{"formula": "MgPb3S4", "sg": "Pm-3m", "xc": "MACE-MPA-0 (machine-learned potential)", "remark": "doubtful: the cell and its end members may not have kept one structure", "mixing enthalpy with respect to Fm-3m PbS and Fm-3m MgS [meV per atom]": 123.0}
{"formula": "MgPbS2", "sg": "#123", "xc": "PET-OMAD-S (machine-learned potential)", "remark": "doubtful: the cell and its end members may not have kept one structure", "mixing enthalpy with respect to Fm-3m PbS and Fm-3m MgS [meV per atom]": 159.1}